DFT results

transition-state theory on r²SCAN+rVV10 gives the reaction [C11H19O2]* + HfCl4 → Cl* + [C11H19O2]HfCl3* at a full inhibitor layer of 2,2,6,6-tetramethyl-3,5-heptanedione (enol) (bound by Hthd + OH* → C11H19O2* + H2O; 1.7 per nm²) on a-HfO2 (6.7 OH/nm²) (lateral cell area 1.19 nm², under 10 Pa of gas) (remark: not checked against measurements; an unconfirmed saddle; in the adsorbed product the ligand only bridges to the surface; one patch of a glass that a learned potential made; the product can fall back, so it assumes a further step that takes 1 s; with estimated vibrations) a log10(r_net / s⁻¹) per site at 150 °C, competing reactions neglected of -1.4, a log10(r_net / s⁻¹) per site at 250 °C, competing reactions neglected of -3.7 and a log10(r_net / s⁻¹) per site at 350 °C, competing reactions neglected of -5.2.
transition-state theory on optB88-vdW//r²SCAN+rVV10 gives the reaction OH* + HCOOH → O2CH* + H2O on a-SiO2 (4.1 OH/nm²) (lateral cell area 1.45 nm², under 10 Pa of gas) (remark: r2SCAN+rVV10 missed its lab check on sticking probabilities; a higher saddle may lie on the way; an unconfirmed saddle; one patch of a glass that a learned potential made; other bonds change too; the slab has a lower form; with estimated vibrations) a log10(r_net / s⁻¹) per site at 150 °C, competing reactions neglected of -2.0, a log10(r_net / s⁻¹) per site at 250 °C, competing reactions neglected of -1.8, a log10(r_net / s⁻¹) per site at 350 °C, competing reactions neglected of -1.7 and a log10(r_net / s⁻¹) per site at 450 °C, competing reactions neglected of -1.6.